DFT results

Crystal, Space group, Case, Method, Remark, Result
monoclinic SnCd₃At₈, "Pm, No. 6", -, HSE06, doubtful: it includes the strain energy of another functional's geometry, formation energy from the elements -0.87 eV per atom
trigonal CuNiSb₂(112̄0) surface, "P3̄m1, No. 164", 8.1 Å thick, r²SCAN+rVV10, -, N(E) within ~0.2 eV of E_F 0.399 states/eV per atom
orthorhombic Ni₁₆Fe₆CoMn, "Cmmm, No. 65", -, MEAM (force field), -, incompressibility 184 GPa
monoclinic Mn₇Cr₂Hf₃, "C2/m, No. 12", "neutral Hf vacancy (V_Hf) (16-fold site), supercell size: 36 atoms", PBEsol, -, N(E) within ~0.4 eV of E_F 1.304 states/eV per atom; maximum local spin moment 0.000 μ_B; spin polarization near the Fermi level 0.45 %
tetragonal AlIr₄(101) surface, "I4/m, No. 87", 9.7 Å thick, optPBE-vdW, -, surface energy 2.73 J/m2
hexagonal RhSr₃N₃(0001) surface, "P6₃/m, No. 176", 10.5 Å thick, HSE06, doubtful: it includes the strain energy of another functional's geometry, surface energy 0.75 J/m2
cubic AuPtScMg(110) surface, "F4̄3m, No. 216", 11.5 Å thick, r²SCAN+SOC, -, calculated band gap 0.00 eV
trigonal Al₃In₃PSb₅, "P3m1, No. 156", "neutral P on the Al site (P_Al) (site 2 of 3), 36-atom supercell, elemental reference states", PBEsol, -, E_form 1.61 eV
orthorhombic Fe₃B(010) surface, "Pnma, No. 62", 13.0 Å thick, HSE12s, doubtful: it includes the strain energy of another functional's geometry, surface energy 1.99 J/m2
monoclinic Mo₂SeTe₃, "Cm, No. 8", "nanosheet, 2 monolayers", v2-sregTM, -, calculated minimum vertical band gap 0.926 eV
tetragonal Cu₅Ni₂Pt(100) surface, "I4/mmm, No. 139", 7.2 Å thick, EAM (force field), -, surface energy 1.88 J/m2
YGa3Al2, P-3m1, "(11-20) surface, 11.3 Å film", WC, -, N(E) within ~0.2 eV of E_F 0.532 states/eV per atom